Simulation summary

GaF3(s) (R-3c), etch reaction GaF3(s) + CO(g) → GaF3(CO)(g)
functional: RPBE//r2SCAN+rVV10
remark: only r2SCAN+rVV10 has a lab check's verdict
total reaction energy per atom removed: 0.80 eV

titanium incorporated on ruthenium sites at the Σ9 symmetric tilt GB (plane (221), rotation axis [1-10]) in CsCl-type RuAl, 1.25 solutes per nm² of boundary
functional: PBEsol + Landauer transport
remark: the same calculation in r2SCAN missed its lab check on pure metals' clean boundaries; may not be converged
additional specific resistance due to the solute: 0.24 fΩ m²
RA product: 1.06 fΩ m²
R̄: 59.3 %
ballistic Landauer conductance per unit area: 0.5601 ×10¹⁵ S/m²

α-quartz GeO2 (P3121), substitutional N on the O site, N↑ − N↓ equivalent to 2 μB at q = +1 and 1 μB at q = 0
functional: r2SCAN meta-GGA
remark: the same atoms are lower as another defect; such values missed their lab check
effective phonon energy at charge +1, +1/0 configuration coordinate: 22 meV
E(q = 0, Req of q = +1) − E(q = 0, Req of q = 0): 1.56 eV
Huang–Rhys factor for lattice relaxation after the charge-state change +1 → 0, evaluated in charge state 0: 52
effective phonon energy at charge 0, +1/0 configuration coordinate: 26 meV
emission FWHM at 0 K for electron capture in charge state +1: 0.58 eV

Si-I, Te on a lattice site, neutral point defects, number density 1·10²⁰ cm⁻³
functional: r2SCAN + T-matrix and Boltzmann transport
remark: this method missed its lab check; rough, as its electronic state depends on the k-points; sensitive to a small gap between the defect's levels
average rate of phonon scattering by defects at 1 THz from bond-stiffness changes alone: 0.33 ns⁻¹
average rate of phonon scattering by defects at 1.5 THz from bond-stiffness changes alone: 2.0 ns⁻¹
average rate of phonon scattering by defects at 2 THz from bond-stiffness changes alone: 8.5 ns⁻¹
average rate of phonon scattering by defects at 3 THz from bond-stiffness changes alone: 190 ns⁻¹
average rate of phonon scattering by defects at 4 THz from bond-stiffness changes alone: 130 ns⁻¹
average rate of phonon scattering by defects at 6 THz from bond-stiffness changes alone: 94 ns⁻¹

O interstitial near the m-ZrO2(001)/a-SiO2 interface, distance to interface 1 = 4.1 Å, in a-SiO2, CN(Si) = 2 at q = 0, CN(Si) = 2 at q = -2
functional: HSE06 hybrid DFT
remark: one site in one model; a metastable level; includes a wider rearrangement of the stack; the defect moves or rebonds away from this site; not converged with the cell's size; its depth differs with its charge; this method missed its lab check
CTL (-1/-2) relative to the m-ZrO2 VBM: 2.00 eV
(-1/-2) CTL below the CBM of m-ZrO2: 3.20 eV
trap energy ET − EV for the -1/-2 transition, with respect to the a-SiO2 valence band: 2.56 eV
Ec − E(-1/-2), amorphous SiO2: 4.91 eV

amorphous In-Ga-Zn oxide (In:Ga:Zn = 10:1:1), O atom (of a hydroxyl; neighbours Zn at 2.00 Å (which has 5 O), In at 2.24 Å (6 O), In at 2.32 Å (6 O); H at 0.990 Å; 0.99 Å from the defect) at interstitial H (charge +1; as a hydroxyl; nearest metals Zn at 2.5 Å, In at 2.8 Å, In at 2.9 Å, In at 3.0 Å and In at 3.0 Å)
functional: r2SCAN with a full core hole
remark: such values missed their lab check; a learned potential made the glass; the structure isn't a minimum in HSE06; includes a lasting rearrangement of the glass
defect-induced shift of the same atom's O K-edge onset: 2.11 eV
centre-of-gravity shift of the O K-edge absorption spectrum with respect to the same atom in the defect-free cell: 1.09 eV

VN (P-6m2), Sn migration by the vacancy mechanism, on V's site, paired with a vacancy of V
functional: r2SCAN meta-GGA
remark: not checked against measurements; a structure wasn't relaxed in its final electronic state; activation energies built on it missed their lab check
barrier to migration parallel to the (001) plane: 2.55 eV
upper bound on the barrier to 3D long-range migration, Em: 2.94 eV
E_saddle,max (solute hops) − E_min (solute–vacancy pair): 1.37 eV

β-Si3N4(0001) with 6.0 NH2 and 6.0 NH per nm², band of the Mo-N stretch of NH2 bonded to Mo (one mode per cell) at the reacting site after the step N-MoF5* + NH3 → N-MoF4(NH2)* + HF (earlier: MoF6 binds at N-H and loses F as HF; one surface proton had also moved), 1.5 nm² cell
functional: r2SCAN+rVV10
remark: not checked against measurements; the product may have lower forms
surface-normal component of the infrared intensity per cell: 48 km/mol

fluorinated bixbyite Y2O3(111), with 3.1 F per nm², reaction YI2* + F* + HI(g) → YI3* + HF(g) at a top Y atom (originally bonded to 3 O and 3 F), 1.94 nm² cell
functional: r2SCAN+rVV10
remark: not checked against measurements; a state may be metastable
ΔE_rxn for the ligand-uptake step: 0.37 eV

CCCH2CH2CHO adsorbed on the Ir(100) surface
functional: rev-vdW-DF2
remark: this method missed its lab check
ΔEf (vs. CH4(g), H2O(g), H2(g)): 3.99 eV

HfZrO4 (Pc), F on O's site next to La on Zr's site, polar orthorhombic phase, Hf and Zr in alternate (001) planes, charge -1, spin 1/2, on the O site with 1 Hf and 2 Zr at a mean 2.11 Å, about C1 symmetry, nucleus: Hf with 7 O at 2.06 to 2.23 Å, 3.38 Å from the atom with the most spin
functional: HSE06 hybrid DFT
remark: hardly checked against measurements for such a metal; this charge is never the stable one; the isotropic part lacks core polarization
isotropic hyperfine coupling constant of ¹⁷⁷Hf: 25.2 MHz
¹⁷⁷Hf dipolar HFC A_dip (A∥ = A_iso + 2A_dip): -0.83 MHz

(-111)-oriented monoclinic HfO2 after surface hydroxylation (2.3 × 10¹⁴ terminal and 2.3 × 10¹⁴ bridging OH groups/cm²), surface O atom (bonded to 2 Hf, and to Cu of the adsorbate; 0.7 Å below the adsorbate-free surface's top heavy atom) beside the adsorbed product of the step O-H* + Cu(hfac)(vtms) → O-Cu(vtms)* + Hhfac (vtms = vinyltrimethylsilane), adsorption density 0.76 nm⁻²
functional: r2SCAN ΔSCF on r2SCAN+rVV10 geometries
remark: its lab check passed, but had no case like this; the product may have lower forms
O 1s CLS in the initial-state approximation, relative to the substrate peak: -0.35 eV

amorphous phase of In-Ga-Zn-O with 3:2:1 cation stoichiometry, Ga atom (neighbours O at 1.92, 1.92, 1.93, 1.94 and 2.02 Å; nearest metal Zn at 3.11 Å; 4.55 Å from the defect) at an O vacancy with one H 2.8 Å away (charge 0; as H on metal; the missing O was bonded to 1 In, 1 Ga and 2 Zn; the metals nearest to the vacant site are Ga at 2.0 Å, In at 2.0 Å, Zn at 2.2 Å, Zn at 2.5 Å and In at 3.6 Å)
functional: HSE06 on r2SCAN geometries
remark: a learned potential made the glass; it may ionize in a larger cell; this form is never the stable one in HSE06
local s spin magnetization inside the PAW sphere: 0.005 electrons
atomic p spin population (PAW sphere): 0.005 electrons
d-orbital spin population in the atom's PAW sphere: 0.002 electrons

amorphous InZnO_x (In/Zn = 2/1), In atom (bonded to 5 O; to 6 O without the defect; 2.61 Å from the defect) at an O vacancy (charge +2; the missing O was bonded to 3 In and 1 Zn; nearest metals In at 2.3 Å, In at 2.5 Å, In at 2.6 Å, In at 2.8 Å and Zn at 2.9 Å)
functional: HSE06 on r2SCAN geometries
remark: such values missed their lab check, which had only other elements; a learned potential made the glass; includes a lasting rearrangement of the glass
¹¹⁵In NQCC (C_Q): 201 MHz

bare tetragonal SrTiO3(001), SrO-ended, ordered monolayer of the thiol C8H18S (R-SH → RS* + H*, R = octyl, H* on a surface anion)
functional: rev-vdW-DF2
remark: not checked against measurements; a small difference, which magnifies errors; at one density or more, protons moved, so the layer isn't quite the equation's product
differential reaction energy per molecule from 3.30 to 4.95 molecules/nm² (negative = favorable): -1.4 eV

hydroxylated α-Al2O3(1-102) surface with 4.1 terminal and 4.1 bridging OH groups per nm², band of the Al-O stretch of OH bonded to Al (one mode per cell) at the reacting site before the step O-H* + SiMe3(NMe2) → O-SiMe3* + HNMe2, 1.2 nm² supercell
functional: DFT (PBEsol)
remark: not checked against measurements
surface-normal component of the infrared intensity per cell: 22 km/mol

hydrogenated amorphous silicon, with 10% H (modelled as H12Si108), reaction Si-H + NH3 → Si-NH2 + H2 of one molecule with one Si-H bond, at one 1.5 Å bond picked as typical, with the attacked Si bonded to H at 1.50, Si at 2.30, Si at 2.32 and Si at 2.32 Å, and the leaving H to 1 Si
functional: PBE0-D3(BJ) on r2SCAN+rVV10 geometries
remark: the same calculation in r2SCAN+rVV10 missed its lab check on reaction energies; a learned potential made the glass; some cells of the glass have a lower form
reaction energy E_rxn (w.r.t. the isolated molecule and bare glass, by-product outgassed, negative if downhill): -0.22 eV

SiF2N(CH3)2* → SiFN(CH3)2* + F* on the Ni/Si-terminated NiSi(010) surface (lattice parameters b < a < c)
functional: rev-vdW-DF2
length of the breaking Si-F bond in the transition state: 2.34 Å
absolute value of the transition-state imaginary frequency, frozen slab: 93 cm-1
q_Bader(ads) at the TS: -0.77 e
change in forward activation energy on including zero-point energy: -0.03 eV

hydroxylated hexagonal La2O3(0001) (10.0 OH/nm²), C atom (in C4H12N2Zr; bonded to 3 H and N; one of 4 alike) of the adsorbed product of the step O-H* + O-Zr(NMe2)3* → (O)2Zr(NMe2)2* + HNMe2 (earlier: Zr(NMe2)4 binds at O-H and loses NMe2 as HNMe2), adsorption density 0.83 nm⁻²
functional: PBEsol ΔSCF on r2SCAN+rVV10 geometries
remark: its lab check passed, but had no case like this; one of several forms of this termination; the surface is metastable, as it has a lower form; the product may have lower forms; a little less sure, as it converged slowly
C 1s binding energy (referenced to the vacuum level of the adsorbate-free surface, calibrated to one measured line): 289.09 eV

gaseous TeEtCl, name: chloro(ethyl)tellurium
functional: G0W0@ωB97X-D3(BJ)//ωB97X-D3(BJ)
remark: not checked against measurements
electron binding energy of occupied level 8, numbered downward from the highest with degenerate levels taken together: 16.0 eV
electron binding energy of occupied level 9, numbered downward from the highest with degenerate levels taken together: 18.9 eV
electron binding energy of occupied level 10, numbered downward from the highest with degenerate levels taken together: 21.2 eV
electron binding energy of occupied level 11, numbered downward from the highest with degenerate levels taken together: 24.6 eV
electron binding energy of occupied level 12, numbered downward from the highest with degenerate levels taken together: 25.1 eV

SiHI2(ads) on CoSi2(111) (Si-term., 6.3 CH2CHCH2/nm² preadsorbed), 1.12 nm² surface supercell
functional: rev-vdW-DF2
remark: the surface itself rearranges; only a state on top of the layer, and a chemisorbed one may have been missed; the search may have missed a lower arrangement of the layer
q_ads (Bader): -0.14 e
adsorption-induced work function change: 0.73 eV
harmonic ν_max of the adsorbate: 2036 cm-1

Rh(EtCp)(CO)2 adsorbed on Rh(111) precovered with 10.2 O per nm², 1.57 nm² surface supercell
functional: rev-vdW-DF2
remark: this method missed its lab check on clean surfaces; it may split as it lands
coverage-induced change in adsorption energy from the clean surface (positive if weaker): 0.94 eV

P at the Σ5 (210)/[001] symmetric tilt GB in body-centred cubic W, 1 solute atom per 0.90 nm²
functional: RPBE
remark: only its sign in r2SCAN was checked against measurements; may depend strongly on the coverage
Δ(2γ_int) per solute atom in the Rice-Wang model, solute in the as-cleaved position (negative = embrittling): -0.88 eV

alpha-cristobalite SiO2 (101) surface carrying 4.9 × 10¹⁴ single silanols/cm², band of the antisymmetric N-C stretch of CH3 bonded to N (2 modes per cell) at the reacting site after the step Hf-O-H* + Hf(NMe2)4 → Hf-O-Hf(NMe2)3* + HNMe2 (earlier: HfCl4 binds at O-H and loses Cl as HCl, then H2O replaces the grafted group's Cl with OH, releasing HCl (three times)), 1.6 nm² supercell
functional: rev-vdW-DF2
remark: not checked against measurements; the product may have lower forms
surface-normal component of the infrared intensity per cell: 11 km/mol

amorphous InGaO_x (In/Ga = 1/2), O atom (neighbours Ga at 1.87 Å (which has 4 O), In at 2.11 Å (5 O), In at 2.19 Å (6 O); 2.53 Å from the defect) at an O vacancy (charge +2; the missing O was bonded to 3 Ga; nearest metals Ga at 1.9 Å, Ga at 2.2 Å, Ga at 2.6 Å, In at 2.8 Å and Ga at 3.1 Å), broadened by 1 eV, energy scale aligned to the experimental peak of ZnO
functional: r2SCAN with half a core hole
remark: such values missed their lab check; a learned potential made the glass; includes a lasting rearrangement of the glass
photon energy at which the O K-edge absorption cross section first reaches 0.25 Mb: 531.83 eV
centroid energy of the O K-edge absorption spectrum between 528 and 548 eV: 538.32 eV
energy of the 1st of 2 peaks in the oxygen K-edge X-ray absorption spectrum: 534.3 eV
O K-edge NEXAFS peak energy (2nd peak out of 2): 536.2 eV

h-BN (P63/mmc), C on B's site next to C on B's site, at the measured lattice, charge +1, spin 1/2, about C2v symmetry, nucleus: N with 1 C at 1.39 Å and 2 B at 1.46 to 1.47 Å, 1.39 Å from the atom with the most spin, mean of 2 alike
functional: PBEsol on HSE06 geometries
¹⁴N Fermi contact hyperfine constant: -1.58 MHz
¹⁴N anisotropic hyperfine constant b (A∥ = a + 2b): 3.23 MHz
CQ(¹⁴N): 2.28 MHz
local spin population from Voronoi analysis: 0.058 electrons

Pt(111)-supported Sb3 cluster, no chemical reaction with the support
functional: r2SCAN+rVV10
remark: this method missed its lab check; a larger cell may hold a lower, longer shape; the program warned about an electronic state
E(heaped or upright) − E(flat-lying): 3.07 eV

Al3Pt2 (P-3m1), substrate-free layer, 0.52 nm thick, parallel to the (0001) plane, 5-atomic-layer slab, Al-terminated on both sides, unrelaxed spacing of 0.97 Å to the subsurface Pt layer
functional: PBEsol + non-self-consistent spin-orbit coupling on rescaled r2SCAN geometries
Fermi-level DOS per atom: 0.340 states/(eV atom)

Ge(111), with one H on each top Ge atom, etch step (*Ge)Ge(OH)3 + H2O(g) → *GeH + Ge(OH)4(g) (H2O breaking the last Ge-Ge back bond; once the site has reacted with 2 H2O), 1.25 nm² cell
functional: r2SCAN+rVV10
dipole change Δμ per cell along the outward surface normal (TS minus starting surface): 0.04 e Å
Hirshfeld partial charge on the reacting oxygen in the transition state: -0.14 e
Hirshfeld partial charge on the reacting hydrogen in the transition state: 0.11 e

gaseous Mn(iPr-amd)2, name: bis(N,N'-diisopropylacetamidinato)manganese
functional: ωB97M-V//ωB97X-D3(BJ)
remark: not checked against measurements; spin-contaminated
vertical ionisation energy (VIE): 6.88 eV

amorphous GaZnO_x (Ga/Zn = 1/1), Ga atom (bonded to 4 O; 3.35 Å from the defect) at interstitial H (charge +1; as a hydroxyl; nearest metals Zn at 2.3 Å, Ga at 2.6 Å, Ga at 2.6 Å, Zn at 2.6 Å and Zn at 2.7 Å)
functional: HSE06 on r2SCAN geometries
remark: such values missed their lab check; a learned potential made the glass
⁷¹Ga C_Q: 13.1 MHz

amorphous-phase Ga2O3, O atom (bonded to 3 Ga; 3.32 Å from the defect) at an O vacancy (charge +2; the missing O was bonded to 3 Ga; nearest metals Ga at 2.4 Å, Ga at 2.5 Å, Ga at 2.7 Å, Ga at 3.1 Å and Ga at 3.7 Å)
functional: HSE06 on r2SCAN geometries
remark: such values missed their lab check; a learned potential made the glass; includes a lasting rearrangement of the glass
¹⁷O quadrupolar coupling constant C_Q: 6.72 MHz